crystal, case, theory, remark, result
an O vacancy in amorphous In-Ga oxide (In:Ga = 1:2), "180-atom sample no. 2, Fermi level at the conduction band minimum, against ½O2", r²SCAN, a learned potential made the glass; not checked against measurements; corrected for the glass's own relaxation, "sum of the lowest formation energy and the long-range migration barrier, charge +2 3.82 eV"
elementary step Si3H8(ads) + Cl(ads) → SiH3SiH2SiH2(ads) + HCl(ads) on C54-TiSi2(111) with Si termination, -, harmonic transition-state theory on RPBE//rev-vdW-DF2, -, "base-10 logarithm of the per-site forward rate constant in s⁻¹ at 200 °C and unit coverages 1.8; base-10 logarithm of the per-site forward rate constant in s⁻¹ at 300 °C and unit coverages 3.9; base-10 logarithm of the per-site forward rate constant in s⁻¹ at 400 °C and unit coverages 5.3; common logarithm of the rate constant of the back reaction in s⁻¹ per site, at 300 °C and unit coverages 7.2"
Al2O3 (amorphous) on WSe2 (monolayer), Al atom (bonded to 5 O at 1.84 to 2.03 Å; 5.8 Å into the amorphous Al2O3 from the interface) in a stack, HSE06 ΔSCF on HSE06+D3(BJ) geometries, atoms' shifts narrowly missed their lab check; one small model of the interface; the frozen core made Al's shifts 12% off in test molecules, ΔBE(Al 2p) vs. the amorphous Al2O3 interior mean 0.45 eV
bare Ru(0001), "reaction HfCpCl3 → Hf(C5H5)Cl2* + Cl* (HfCpCl3 = trichloro(cyclopentadienyl)hafnium) at a full inhibitor layer of aniline (bound by aniline → C6H6N* + ½ H2; 1.9 per nm²), 1.57 nm² cell, gas at 10 Pa", transition-state theory on rev-vdW-DF2//r2SCAN+rVV10, "not checked against measurements; an unconfirmed saddle; the inhibitors move aside, over an unknown barrier; the product can fall back, so it assumes a further step that takes 1 s; with estimated vibrations", "log10 of the net rate per site in s⁻¹ at 150 °C, ignoring competing reactions -13.6; log10 of the net rate per site in s⁻¹ at 250 °C, ignoring competing reactions -10.9; log10 of the net rate per site in s⁻¹ at 350 °C, ignoring competing reactions -9.0"
"dried non-crystalline SiO2 with strained, surface-exposed Si and free OH at an areal density of 1.4 nm⁻²", "C atom (in CH3; bonded to 3 H, and to Si of the surface) of reacted AlMe2Cl (split into CH3AlCl (on O) and CH3 (on Si)), θ = 0.69 nm⁻²", r2SCAN ΔSCF on r2SCAN+rVV10 geometries, "its lab check passed, but had no case like this; one small patch, and a learned potential made the glass; the surface is metastable, as it has a lower form; other products may be lower", "C 1s BE (vs. E_vac of the adsorbate-free surface, one-point calibration to experiment) 290.52 eV"
Ir(CH2CHCHCH2)Cp adsorbed on Ir(211), -, detailed balance with unit sticking on RPBE//rev-vdW-DF2, the same calculation in rev-vdW-DF2 missed its lab check on binding energies, log10 of the desorption rate constant in s⁻¹ at 200 °C -0.8; log10 of the desorption rate constant in s⁻¹ at 300 °C 2.6; log10 of the desorption rate constant in s⁻¹ at 400 °C 5.0
"SiOCN (amorphous, 11 at% H, model formula Si40O40N18C10H14)", "one Ne atom, at the minimum-energy site of one simulation cell, centre 2.91 Å from the closest atom of the guest-free glass, closest contact Ne···H = 2.91 Å", r2SCAN+rVV10, not checked against measurements; the glass is a bond-switching model, energy of solution from the gas phase (negative if energetically favourable) -0.15 eV; E_sol(with ZPE) − E_sol(without ZPE) 0.01 eV
charge-compensated Al/Ge co-doped polar orthorhombic Hf0.5Zr0.5O2 (Pca2_1) with Al on 6.25% and Ge on 3.12% of cation sites and vacancies on 1.56% of O sites, "σ = 0, single SQS configuration, Zr15Hf14Al2GeO63", r2SCAN+rVV10, -, average effective coordination number of Al 5.0; average first-shell bond length of Al 1.897 Å; average effective coordination number of Hf 6.5; average first-shell bond length of Hf 2.121 Å; average effective coordination number of Zr 6.4; average first-shell bond length of Zr 2.133 Å
elementary step *SiF4 → *SiF3 + *F on tetragonal-phase MoSi2(110) with mixed Mo/Si termination, -, harmonic transition-state theory on r2SCAN+rVV10//rev-vdW-DF2, the same calculation in rev-vdW-DF2 missed its lab check on barriers; DFT didn't follow the whole path, "log10 of the forward rate constant in s⁻¹ at 200 °C 6.1; log10 of the forward rate constant in s⁻¹ at 300 °C 7.1; log10 of the forward rate constant in s⁻¹ at 400 °C 7.9; common logarithm of the rate constant of the back reaction in s⁻¹ per site, at 300 °C and unit coverages 4.3; log10 of the fraction of gas-phase collisions with the surface that lead to reaction at 300 °C -4.8"
"one Al atom on free-standing monolayer 1H-WSe2 with two Se vacancies, one in each face and as close as they can be", -, RPBE on r2SCAN+rVV10 geometries, the same calculation in r2SCAN+rVV10 missed its lab check, "binding energy at the most stable site, relative to the free atom (positive = bound) 1.47 eV; ETS − E_free atom for penetration through the sheet 0.53 eV; most favourable site energy, adatom on the perfect sheet taken as zero -1.09 eV; ETS for penetration vs. adatom on the pristine sheet 0.91 eV"
a-HfO2 with a surface OH coverage of 6.7 per nm², "reaction O-H* + MoCl5 → O-MoCl4* + HCl at a full inhibitor layer of butylphosphonic acid (bound by BuPO3H2 + OH* → PC4H10O3* + H2O; 3.3 per nm²), less one molecule per cell,, simulation cell cross-section 1.19 nm²", optB88-vdW//r2SCAN+rVV10, "not checked against measurements; a product has no bond to the surface, and might desorb; one patch of a glass that a learned potential made; the separated products may be too high", energy of the separated products relative to the separated reactants -0.95 eV
tantalum segregated at the Ru(0001)∥Si-terminated 3C-SiC(111) coincidence interface, "most compressed Ru site, solute density 1/0.76 nm⁻², coincidence cell 4:3, twist 30°, ε(SiC) = 1.4%, 1.4%", r²SCAN, "not checked against measurements; an idealized interface, with no sites tried inside the SiC", E_seg relative to a substitutional site in bulk Ru (negative if bound) 0.03 eV
the reaction Si2H6* → 2 SiH3* on Si-terminated Mo3Si(110), -, harmonic transition-state theory on optB88-vdW//rev-vdW-DF2, the same calculation in rev-vdW-DF2 missed its lab check on barriers; an earlier saddle may be higher, "common logarithm of the rate constant of the back reaction in s⁻¹ per site, at 300 °C and unit coverages 6.3; log10 of the fraction of gas-phase collisions with the surface that lead to reaction at 300 °C 0.0"
glassy InGaZnO4, "O atom (bonded to 1 In, 1 Ga and 2 Zn at 1.93 to 2.15 Å), non-defective cell, melt-quench realization 3", r2SCAN with semicore states, such values missed their lab check; a learned potential made the glass, ¹⁷O quadrupole coupling C_Q (eQV_zz/h) 2.67 MHz
TiN(100) (clean surface), "bis(tert-butylimido)bis(dimethylamido)molybdenum adsorbed on a full inhibitor layer of acetic acid (bound by AcOH → C2H3O2* + ½ H2; 5.6 per nm²), A = 1.78 nm², P = 10 Pa", transition-state theory on rev-vdW-DF2//r2SCAN+rVV10, not checked against measurements; its electronic state is in doubt; with estimated vibrations, "log10 of the equilibrium site occupancy (fraction of sites) by the intact molecule at 250 °C, neglecting reactions -12.1"
gaseous RuO2F, name: fluorodioxoruthenium, ωB97M-V//ωB97X-D3(BJ), spin-contaminated, energy of the optimised anion relative to the vertically formed anion -0.31 eV
gas-phase reaction Ba(NMe2)2 → BaH(NMe2) + MeN=CH2, -, CCSD(T)//PBE0-D3(BJ), not checked against measurements, ΔrH(298 K) 167.1 kJ mol⁻¹
fourth intermediate in the aqueous cleavage of the Si-N bond of Si(NH2)F2-NHSiH3 (a cluster model of silicon nitride) by F⁻, "3 further explicit waters, etchant at 1 mol/L, associative path; at this point: adduct", ωB97M-V/SMD//B3LYP-D4, -, WBI of the Si–N bond to the leaving group 0.59; IAO net charge q(Si) of the central atom 1.89 e; intrinsic atomic orbital (IAO) charge of the departing nitrogen -1.17 e; bond order (Wiberg) of the new Si–O linkage 0.57
MgO, "oxygen monovacancy (V_O), global-minimum configuration found for each charge state", HSE06, not checked against measurements, "triply degenerate eigenvalue of the elastic dipole tensor (q = 0, > 0 for dilatation of the crystal) 2.3 eV"
O interstitial in amorphous In-Ga-Zn-O (In:Ga:Zn = 3:2:1), "peroxo site (q = 0 geometry), O(1)–In 2.10/2.12 Å, O(2)–Zn 2.18 Å, O(2)–In 2.21 Å, EF = E_CBM, vs. ½O2", r²SCAN, "a learned potential made the glass; not checked against measurements, and a related check on crystals missed; a single hole may be bound too weakly; one site in one model; a lower form of another sort isn't counted", formation energy in charge state -1 0.25 eV
amorphous In-Zn oxide (In:Zn = 1:2), "O atom (bonded to 2 In and 2 Zn at 1.92 to 2.20 Å), defect-free, quenched sample 2", HSE06 on r2SCAN geometries, such values missed their lab check; a learned potential made the glass, ¹⁷O quadrupole coupling C_Q (eQV_zz/h) -4.08 MHz
c-BP, "interstitial sodium (Na_i), Δμi = 0 for all elements, relative to the elemental phases", r2SCAN with HSE06 band edges, a lower state may be missing; not checked against measurements, midgap formation energy 5.21 eV; stable charge state q at midgap EF 1 e
amorphous InGaZnO_x (In/Ga/Zn molar ratio 1/1/2), "In atom (neighbours O at 2.10, 2.14, 2.20, 2.26, 2.27 and 2.31 Å; nearest metal Zn at 3.28 Å; 4.74 Å from the defect) at an O vacancy (charge +1; the missing O was bonded to 1 In, 1 Ga and 2 Zn; nearest metals Ga at 1.7 Å, Zn at 2.2 Å, In at 2.4 Å, Zn at 2.9 Å and Ga at 3.2 Å)", HSE06 on r2SCAN geometries, a learned potential made the glass; this form is never the stable one in HSE06, spin-up minus spin-down s-electron count in the atomic PAW sphere 0.002 electrons; np↑ − np↓ within the atomic PAW sphere 0.002 electrons; d-orbital spin population in the atom's PAW sphere 0.001 electrons
"dissociative attachment (e + Se(OH) → OH⁻ + Se, gas phase)", -, CCSD(T)//ωB97X-D3(BJ), not checked against measurements, "Eth (thermochemical, 0 K) 0.99 eV"